Computed values

Task: estimate the r2SCAN+SOC result for tetragonal ScZr₄TiGe₄ [P4/m, tetragonal].
Answer: volume per atom 19.0 Å³/atom

Task: estimate the r²SCAN result for tetragonal BaYCrNiO₅ [P4mm, tetragonal].
Answer: net spin moment 0.33 μ_B/atom

Task: estimate the GGA-PBEsol result for monoclinic InAl₃P₂SbAs [Cm, monoclinic] (+1% biaxial strain in the (100) plane).
Answer: electron band mass 0.13 m_0

Task: estimate the HSE result for hexagonal Co₂B₃ [P6₃/mmc, hexagonal].
Answer: theoretical band gap 0.00 eV

Task: estimate the GGA-PBEsol result for rhombohedral NiCd₆ [R3̄m, rhombohedral].
Answer: density of states within about 0.2 eV of the Fermi energy 0.266 states/eV per atom

Q: What does GGA-PBEsol give for orthorhombic Ni₃Ag [Pmm2, orthorhombic]?
A: The formation energy is 0.24 eV per atom.

Task: estimate the GGA-PBEsol result for orthorhombic SnSiO₃ [Cmcm, orthorhombic] (remark: without LO-TO splitting).
Answer: maximum zone-center phonon frequency (no LO-TO splitting) 755 cm^-1

Q: What does HSE give for monoclinic Cu₂MgGeS₂Se₂ [C2, monoclinic]?
A: The formation energy is -0.67 eV per atom.